DFT results

## vacuum-separated HfO2 (001) slab containing 6 cation planes and constructed from the non-centrosymmetric orthorhombic structure (space group Pca2_1), c as the polar axis, 1×2 supercell of area 52 Å², positive and negative faces capped with 2 OH⁻ and 2 H⁺ respectively, 1 Hf replaced by Zr in the cation layer nearest the positive face
r²SCAN+rVV10 results
remark: not checked against measurements
solution energy (taking up monoclinic ZrO2 and giving off monoclinic HfO2): -0.121 eV per Zr